Simulation summary

- Ba2MnTiO6 (space group Fm-3m): r2SCAN+U atomic volume 12.3 A^3/atom
- ScZrGe4 (space group Amm2): r²SCAN atomic volume 18.3 A^3/atom
- (111) HoCd3Pb surface (space group Cmmm, orthorhombic): r²SCAN surface energy σ 0.80 J m-2
- Bi4Sb3Te (space group Pm, monoclinic): r²SCAN plasma energy ħω_p (r2SCAN) 4.68 eV, r2SCAN resistivity of a square wire of width 8 nm at 300 K 85.5 μΩ·cm, phonon-limited resistivity at 77 K from the Ziman formula (r2SCAN) 22.76 μΩ·cm, τ_Drude (300 K, r2SCAN) 2.4 fs, r2SCAN relative temperature coefficient of the electron-phonon resistivity, d(ln ρ)/dT, at 300 K 0.337 % per K, maximum-to-minimum directional resistivity ratio from the r²SCAN functional 2.06
- MnCo6As4 (space group P-6m2, hexagonal): r²SCAN formation enthalpy -0.13 eV/atom
- CaLu2Te4 (space group P2/m, monoclinic): r2SCAN+rVV10 calculated bandgap 0.86 eV
- Ba2S3 (space group P21/c, monoclinic): r²SCAN formation enthalpy -1.93 eV/atom
- FeGaGe (space group Fddd), double counting: fixed, kelvin: 600, wavelength: 633: r2SCAN+DMFT at 600 K with a fixed double counting, paramagnetic, from the conductivity under 0.5 eV plasma energy from the DMFT conductivity integrated up to 0.5 eV 4.05 eV
- CaNb2O4 (space group Pbcm, orthorhombic), temperature: 300, mass of: Ca, mass: 137.0: Boltzmann equation in r2SCAN, with Ca's mass set to 137 off-diagonal share of the phonon thermal conductivity at 300 K from r2SCAN Boltzmann transport with one atomic species assigned a different mass 1.15 %, relative weight of four-phonon processes in the scattering of heat-conducting phonons at 300 K after changing the mass of one atomic species (r2SCAN Boltzmann transport) 2.9 %, phonon mean free path at 50% cumulative lattice thermal conductivity at 300 K (BTE, r2SCAN, one element's mass changed) 36.6 nm, BTE-calculated LTC along the a axis at 300 K using r2SCAN with one element assigned a different mass 30.16 W/m·K, b-direction κph at 300 K from the Peierls–Boltzmann equation at the r²SCAN level, with one element assigned a different atomic mass 7.99 W/m·K, c-axis lattice thermal conductivity at 300 K from the Boltzmann transport equation in r2SCAN with the atomic mass of one element altered 28.79 W/m·K
- BiCo2O6 (space group P-31m): HSE06 atomic volume 10.0 A^3/atom
- Ba3BiBO3 (space group P63/mmc, hexagonal): r2SCAN+rVV10 elastic shear modulus 28 GPa, Young modulus 71 GPa
- Pd5AlI2 (space group I4/mmm, tetragonal): GGA-PBEsol 300 K nanowire resistivity for a square cross section 8 nm on a side 63.1 μΩ·cm
- Hg5Te4Se (space group R3m), (11-20) surface: r2SCAN+rVV10 surface energy σ 0.25 J m-2
- ordered Cd0.5Zn0.5PbAs2 (space group I-4, tetragonal): Boltzmann equation in r2SCAN+rVV10 mean relative phonon linewidth at 300 K (dispersion-corrected r2SCAN) 1.0 %
- Cu2Ga2Te3Se (space group C2), temperature: 300: Boltzmann equation in PET-MAD, on a structure that the potential relaxed and DFT didn't Γ_4ph/Γ_total of heat-carrying modes (300 K, BTE, ML potential) 14.9 %, Λ50 at 300 K (phonon BTE, MLIP) 145.5 nm, lattice contribution to the a-axis thermal conductivity at 300 K (MLFF + BTE) 9.76 W/m·K, lattice thermal conductivity along the b axis at 300 K from the Boltzmann transport equation with a machine-learning potential 9.05 W/m·K, c-axis κ_lat at 300 K from Boltzmann transport with a machine-learned force field 9.01 W/m·K
- Ba3La4O9 (space group R3, rhombohedral): PBE0 static relative permittivity 29.6
- monoclinic TaTe2 (space group C2/m, monoclinic): r²SCAN ρλ product 38.1 10⁻¹⁶ Ω m², resistivity × electron MFP, best axis 18.4 10⁻¹⁶ Ω m², ρ0λ along the worst transport axis 84.1 10⁻¹⁶ Ω m², signed spin polarisation of the current (majority +, minority −) 0.00 %
- Sr2Ni3Ge5 (space group Ibam, orthorhombic): r²SCAN elastic shear modulus 48 GPa, Young modulus 122 GPa
- K2AgP (space group Cmcm, orthorhombic): DD-r2SCANH with spin-orbit coupling DD-r2SCANH minimum direct gap minus fundamental gap 0.11 eV
- (20-23) CaPtP surface (space group P63/mmc, hexagonal): r2SCAN+rVV10 surface energy σ 1.26 J m-2
- Tb5Rh2Te2 (space group Cmce, orthorhombic), nonmagnetic calculation: r²SCAN formation enthalpy -1.15 eV/atom
- Cd3BeS4 (space group Pmn21, orthorhombic): r2SCAN+rVV10 incompressibility 70 GPa
- BaLu2O4 (space group Pnma), temperature: 300, grain: 20, mass of: O, mass: 60.0: Boltzmann equation in r2SCAN, with O's mass set to 60 average lattice thermal conductivity at 300 K (BTE, r2SCAN) with the atomic mass of one element changed 4.18 W/m·K, maximum directional κL at 300 K from the r2SCAN phonon Boltzmann transport equation with one element's mass modified 6.56 W/m·K, r2SCAN BTE phonon thermal conductivity κph in the direction of poorest heat conduction at 300 K, with one element assigned a different mass 2.83 W/m·K, ratio of κph along the most conductive direction to that along the least conductive at 300 K with one element assigned a different mass (Boltzmann transport, r²SCAN meta-GGA) 2.32, direction-averaged κL at 300 K without isotope scattering (r2SCAN phonon BTE, modified atomic mass for one element) 4.20 W/m·K, average phonon linewidth-to-frequency ratio at 300 K from the r2SCAN Boltzmann transport equation with the mass of one element modified 1.58 %
- Sc5Ru (space group Cmmm): r²SCAN signed spin polarisation of the current (majority +, minority −) 0.00 %, minimum plasma energy ħω_p over all directions 1.58 eV, highest Drude plasma frequency along any direction 2.26 eV, ρλ product 28.8 10⁻¹⁶ Ω m², resistivity × electron MFP, best axis 21.7 10⁻¹⁶ Ω m², ρ0λ along the worst transport axis 45.1 10⁻¹⁶ Ω m²